At the r2SCAN meta-GGA level, Ti3V2Co3 [Immm] shows a formation energy of -0.30 eV per atom. According to HSE06 hybrid DFT, Mo2Zr2S5Te3 [P3m1] (remark: doubtful: it includes the strain energy of another functional's geometry) has a formation energy of -0.92 eV per atom. At the PET-OMat-S (machine-learned potential) level, Au2 Ru3 Sc6 [Immm] shows a formation energy of -0.57 eV per atom. At the optB88-vdW level, In1 K1 Te1 [Cmcm] (remark: doubtful: it includes the strain energy of another functional's geometry) shows a formation energy of -0.73 eV per atom. At the r2SCAN meta-GGA level, NaPb2GaO4 [I-42m] shows a formation energy of -1.48 eV per atom. According to DFT (PBEsol), Pb2 S3 Sn1 [Pmmn] has a formation energy of -0.53 eV per atom. According to r2SCAN meta-GGA, Au1 F6 Ta1 [P4₂/mcm] has a formation energy of -2.70 eV per atom. According to AM05, B2 Ta3 [P4/mbm] (remark: doubtful: it includes the strain energy of another functional's geometry) has a formation energy of -0.77 eV per atom. According to MACE-MPA-0 (machine-learned potential), In3 La1 Pd2 Rh1 Y2 [Amm2] has a formation energy of -0.81 eV per atom. At the vdW-DF-C09 level, Al2 As3 In2 P1 [P3m1] shows a formation energy of -0.32 eV per atom. At the MACE-MPA-0 (machine-learned potential) level, Co1 In1 Mn2 [F4̄3m] shows a formation energy of 0.16 eV per atom. According to BEEF-vdW, Al1 Ge2 Pd7 [I4/mmm] has a formation energy of -0.51 eV per atom.